Computed values

| formula | case | functional | remark | result |
|---|---|---|---|---|
| pair of neutral K and As atoms in vacuum | lowest-energy spin-unrestricted solution found | scalar-relativistic r²SCAN | - | number of spin-up minus spin-down electrons with the atoms 1.1 Å apart 0.00; number of spin-up minus spin-down electrons with the atoms 1.2 Å apart 0.00; number of spin-up minus spin-down electrons with the atoms 1.3 Å apart 0.00; number of spin-up minus spin-down electrons with the atoms 1.4 Å apart 0.00; number of spin-up minus spin-down electrons with the atoms 1.5 Å apart 0.00; number of spin-up minus spin-down electrons with the atoms 1.6 Å apart 0.00 |
| pair of neutral Zr and In atoms in vacuum | lowest-energy spin-unrestricted solution found | scalar-relativistic LDA | unlike r2SCAN's | number of spin-up minus spin-down electrons with the atoms 2.2 Å apart 1 |
| an isolated pair of neutral N and Te atoms | lowest electronic state found, spin-unrestricted | scalar-relativistic r²SCAN | - | number of spin-up minus spin-down electrons with the atoms 1 Å apart 3; number of spin-up minus spin-down electrons with the atoms 1.1 Å apart 1; number of spin-up minus spin-down electrons with the atoms 1.2 Å apart 1; number of spin-up minus spin-down electrons with the atoms 1.3 Å apart 1; number of spin-up minus spin-down electrons with the atoms 1.4 Å apart 1; number of spin-up minus spin-down electrons with the atoms 1.5 Å apart 1 |
| pair of neutral Si and Pd atoms in vacuum | lowest-energy spin-unrestricted solution found | scalar-relativistic CCSD(T) | unlike r2SCAN's | number of spin-up minus spin-down electrons with the atoms 0.5 Å apart 0.00; number of spin-up minus spin-down electrons with the atoms 0.7 Å apart 0.00; number of spin-up minus spin-down electrons with the atoms 1.3 Å apart 0.00 |
| pair of neutral Xe and Bi atoms in vacuum | lowest-energy spin-unrestricted solution found | scalar-relativistic r²SCAN | spin-contaminated, so the true ground state's may differ | number of spin-up minus spin-down electrons with the atoms 0.8 Å apart 1; number of spin-up minus spin-down electrons with the atoms 0.9 Å apart 1 |
| pair of neutral B and Cu atoms in vacuum | lowest-energy spin-unrestricted solution found | scalar-relativistic MP2 | unlike r2SCAN's | number of spin-up minus spin-down electrons with the atoms 1.2 Å apart 0.00; number of spin-up minus spin-down electrons with the atoms 1.3 Å apart 0.00; number of spin-up minus spin-down electrons with the atoms 1.4 Å apart 0.00 |
| an isolated pair of neutral Se and Ba atoms | lowest electronic state found, spin-unrestricted | scalar-relativistic MP2 | unlike r2SCAN's | number of spin-up minus spin-down electrons with the atoms 1.4 Å apart 0.00 |
| pair of neutral Mn and Mo atoms in vacuum | lowest-energy spin-unrestricted solution found | scalar-relativistic CCSD(T) | unlike r2SCAN's | number of spin-up minus spin-down electrons with the atoms 0.5 Å apart 3 |